Simulation summary

Crystal & System & Theory & Remark & Result \\
\hline
the reaction SiH2Cl* → SiH2* + Cl* on Cu(111) & - & rev-vdW-DF2 & not checked against measurements & reaction energy (each species adsorbed separately) 0.03 eV \\
bare Si(100), with buckled dimers (p(2×2)) & one impact of a neutral 12 eV H atom, incident along the normal, aimed at a point 0.1 Å from the middle of the widest gap between the top atoms, on a line that passes 2.00 Å from Si 1.4 Å below the top and 0.10 Å from Si 2.7 Å below the top, slab at 0 K & r2SCAN molecular dynamics & one trajectory, not a mean & kinetic energy of the atoms that stay (at the run's end, after 81 fs) 0.92 eV; gain in potential energy (at the run's end, after 81 fs) 0.85 eV; energy carried off by the damping that stands for the surrounding solid (at the run's end, after 81 fs) 0.01 eV \\
the reactant complex of the gas-phase protolysis PtCl2(CO)2 + HN(CH3)2 → Pt(N(CH3)2)Cl(CO)2 + HCl & singlet & PW6B95-D3(BJ)//ωB97X-D3(BJ) & not checked against measurements & enthalpy at 298 K relative to the separated reactants -25.0 kJ/mol \\
amorphous phase of InGaZnO$_4$ (270 K/ps quench) & Ga atom (bonded to 4 O; 3.86 Å from the defect) at interstitial H (charge -1; as H on metal; nearest metals Ga at 1.6 Å, Zn at 3.0 Å, In at 3.0 Å, Zn at 3.1 Å and Ga at 3.2 Å) & LAK on r2SCAN geometries & such values missed their lab check; a learned potential made the glass; usually not the lowest form at this charge; includes a lasting rearrangement of the glass; the sign means little, as η is near 1 & quadrupole coupling C_Q of ⁷¹Ga -18.4 MHz \\